First-principles data

hexagonal InAlO3 (P63/mmc) by HSEsol -> V/N 10.6 Å3/atom
orthorhombic La5RhGa2 (Pbam), selenium at an interstitial site by r2SCAN meta-GGA (remark: with the framework broken) -> binding energy of a single interstitial Se atom 2.86 eV
trigonal Ga4Al2O9 (P-3c1) by r2SCAN+rVV10 -> ΔH_f -2.54 eV atom⁻¹
orthorhombic MgPdAl (Imma) by r2SCAN meta-GGA -> V/N 16.5 Å3/atom
orthorhombic Rh3AuZn4(001) (Pmmm) by r2SCAN meta-GGA -> molecular H2O adsorption energy (DFT, r2SCAN) -0.37 eV
tetragonal barium tetrafluorostannate by HSE06 hybrid DFT -> calculated bandgap 4.40 eV
monoclinic CuCdAlTe3(010) (Cm) by HSE06, as a correction to r2SCAN+rVV10 -> ionisation potential at the HSE06 level 5.18 eV, HSE06 electron affinity 3.67 eV
rhombohedral Nb5Al2C3 (R-3m), neutral vacancy on the aluminum sublattice, Al-rich conditions by r2SCAN meta-GGA -> E_form 3.18 eV
K4MnF6 (R-3c), neutral Mn vacancy, Mn-rich by r2SCAN+U -> E_form 4.51 eV
LaN2 (C2/c), (20-1) surface by r2SCAN meta-GGA -> surface energy 1.06 J/m2
Mg5Se4S (Immm) by r2SCAN meta-GGA -> high-frequency dielectric constant ε_∞ (r2SCAN) 5.58
Sb3Te4 (R-3m), (0001) surface by r2SCAN+rVV10 -> surface energy 0.19 J/m2
MnFe14Rh (Cmmm) by r2SCAN meta-GGA -> bulk modulus B_0 173 GPa
Cu9Si2O8(NO3) (P1), (101) surface by r2SCAN meta-GGA -> surface energy 0.37 J/m2
cryolite-type Na3CuF6(010) by r2SCAN+U+rVV10 -> surface energy 0.68 J/m2
tetragonal Hf4TaRu5(001) (P4/mmm) by r2SCAN meta-GGA -> surface energy 2.67 J/m2
Ag3V4O12 (P2/c) by r2SCAN+U (remark: the magnetic order is undecided) -> total magnetic moment per atom 0.05 Bohr magnetons per atom
Ti3PtC (Cmcm) by r2SCAN meta-GGA -> bulk modulus B_0 188 GPa
tetragonal Cd32Te16Se16I (I-42m), spin polarization neglected by r2SCAN+rVV10 -> V/N 31.6 Å3/atom
cubic Ni2NbIn(221) (Fm-3m), spin polarization neglected by r2SCAN meta-GGA -> surface energy 1.91 J/m2
tetragonal Ag7CuMg16Al8Te32 (I-42m) by HSEsol -> calculated bandgap 2.59 eV
perovskite gadolinium nickelate (Pnma), neutral vacancy on the oxygen sublattice, O-rich conditions by r2SCAN meta-GGA -> E_form 2.61 eV
ThTa2O7 (C2/m) by HSE06 hybrid DFT -> calculated E_g (direct) 4.27 eV
spinel cadmium ferrite(311) by r2SCAN+U+rVV10 -> surface energy 1.45 J/m2